Computed values

| compound | symmetry | case | theory | remark | isotropic hyperfine coupling constant of ¹⁷⁷Hf [MHz] | ¹⁷⁷Hf anisotropic hyperfine parameter b (A∥ = a + 2b) [MHz] |
|---|---|---|---|---|---|---|
| monoclinic hafnium(IV) oxide | - | Ba_Hf-S_O pair, charge -1, spin 1/2, on the O site with 3 Hf at a mean 2.08 Å, about C1 symmetry, nucleus: Hf with 7 O at 2.05 to 2.24 Å and 1 S at 2.71 Å, 2.71 Å from the atom with the most spin | HSE06 | this charge is never the stable one; the isotropic part lacks core polarization | -11.4 | 0.32 |
| hafnium zirconate | Pc | N_O-Sr_Hf pair, polar orthorhombic phase, Hf and Zr in alternate (001) planes, charge 0, spin 1/2, on the O site with 2 Hf and 1 Zr at a mean 2.11 Å, about C1 symmetry, nucleus: Hf with 7 O at 2.03 to 2.37 Å, 3.0 Å from the atom with the most spin | DD-PBE0 on HSE06 geometries | the isotropic part lacks core polarization | 10.4 | 1.66 |